First-principles data

| compound | symmetry | system | functional | result |
|---|---|---|---|---|
| N4V3Zr | Pm-3m | in the Hf3ZrN4 lattice | PBEsol | mean distance to the nearest neighbour 2.257 Å; mean distance from the V site to its 6 nearest neighbours 2.257 Å |
| CaCdZn10 | P6/mmm | +3.6% uniaxial strain along [11-20], other dimensions held | r2SCAN | mean distance to the nearest neighbour 2.673 Å; shortest distance from Ca to its first shell of neighbours 3.078 Å; longest distance from Ca to its first shell of neighbours 3.466 Å |
| zirconium(IV) selenide | - | two-dimensional crystal, uniaxial strain εyy = +6%, y in-plane and ⊥ shortest lattice vector | PBEsol | mean distance to the nearest neighbour 2.679 Å; height between the outermost atoms 3.072 Å; shortest distance from Zr to its first shell of neighbours 2.679 Å; longest distance from Zr to its first shell of neighbours 2.731 Å; transverse strain in the plane -0.944 % |
| S2Se4Sn3 | - | two-dimensional crystal, biaxial in-plane strain ε = +0.8% | PBEsol | mean distance to the nearest neighbour 2.643 Å; height between the outermost atoms 3.216 Å; shortest distance from Se to its first shell of neighbours 2.690 Å; longest distance from Se to its first shell of neighbours 2.722 Å |